DFT results

| formula | symmetry | system | functional | remark | mean density of states in a window of roughly ±0.2 eV centred on EF [states/eV per atom] |
|---|---|---|---|---|---|
| (100)-oriented intermetallic YZn2Ga2 surface | P4/nmm | 4.1 Å film | HSE06 | doubtful | 0.305 |
| (001)-oriented intermetallic AuCu2 surface | I4_1/amd | 17.2 Å film | r2SCAN | doubtful | 0.347 |